Calculated properties

## gaseous Ta(vinyl)Cl4⁻, doublet, anion of: tetrachloro(vinyl)tantalum
ωB97X-D3(BJ) results
maximum bond angle θ(Cl-Ta-Cl): 179 deg